Simulation summary

Crystal, Case, Theory, Remark, Result
the reaction CH3CH2CH2CH3* → CH3CH2CH2CH2* + H* on Al/Ni-terminated NiAl(110), -, harmonic transition-state theory on RPBE//rev-vdW-DF2, "the reactant is unbound in this method, so this means little", log10 of the forward rate constant in s⁻¹ (200 °C) -4.2; log10 of the forward rate constant in s⁻¹ (300 °C) -1.4; log10 of the forward rate constant in s⁻¹ (400 °C) 0.6
aqueous acid attack by H3O⁺ on cluster-modeled SiCN (Si(OH)3-NHCH3) with hydrolytic Si-N bond rupture, "extra explicit waters: 3, etchant: 1 M, mechanism: associative, path: alternative to the lowest found", LC-ωPBE-D3(BJ)/SMD//B3LYP-D4, this method missed its lab check; ωB97M-V's Si-N barriers are far below those from measured etch rates, Gibbs energy barrier at 25 °C (largest rise from the reactants or any minimum reached first) 40.2 kJ/mol
Nb-substituted orthorhombic Pca2_1 Hf0.5Zr0.5O2 (Nb on 12.5% of cation sites) compensated by vacancies on 3.12% of cation sites, "fully relaxed, single Zr14Hf13Nb4O64 SQS", HSE06, not checked against measurements, Hill bulk modulus 158 GPa; Hill shear modulus 97 GPa
Si, "O at an interstitial site next to the vacancy, lowest formation energy configuration for each q", HSE06, a charge isn't stable at this strain, "change in formation energy at a hydrostatic volume change of -1.5% (charge +1, Fermi level at the valence band top) -48 meV; change in formation energy at -2% biaxial strain in the (001) plane in the most favourable orientation (charge +1, Fermi level at the valence band top) -254 meV; change in formation energy at +2% biaxial strain in the (001) plane in the most favourable orientation (charge +1, Fermi level at the valence band top) 84 meV; change in formation energy at -1% strain under uniaxial stress along [110] in the most favourable orientation (charge +1, Fermi level at the valence band top) -54 meV"